First-principles data

Within RPBE at r2SCAN's lattice, the hafnium–hydrogen complex (Hf_{Ga}–H_{i}) in monoclinic Ga2O3 (charge 0, at a 6-fold site of Ga, Cs symmetry, local vibrational mode: the 2nd highest of 3) is found to have a harmonic wavenumber (80-site cell, one k-point) of 1305 cm-1.

gaseous Al(NH2)2 (name: diamidoaluminium) was studied in binary-encounter-Bethe (BEB) theory on Hartree-Fock orbitals with an ωB97M-V threshold (remark: not checked against measurements), where its electron-impact ionization rate coefficient (Maxwellian electrons, kT = 2 eV) equals 6.2e-16 m³/s, its electron-impact ionization rate coefficient (Maxwellian electrons, kT = 3 eV) equals 3.4e-15 m³/s, its electron-impact ionization rate coefficient (Maxwellian electrons, kT = 5 eV) equals 1.6e-14 m³/s and its electron-impact ionization rate coefficient (Maxwellian electrons, kT = 10 eV) equals 6.9e-14 m³/s.